orthorhombic Cu4Ni2InSn (space group Imma)
functional: PET-OMat-S (machine-learned potential)
energy of formation: -0.04 eV/atom

MgCr5TeSe7 (space group R3m)
functional: SevenNet-0 (machine-learned potential)
energy of formation: -0.58 eV/atom

LaYCd6 (space group P4/mmm)
functional: GGA-PBEsol
energy of formation: -0.31 eV/atom

orthorhombic TaTe5 (space group Cmcm)
functional: HSE06+D3(BJ)
remark: doubtful: it includes the strain energy of another functional's geometry
energy of formation: -0.16 eV/atom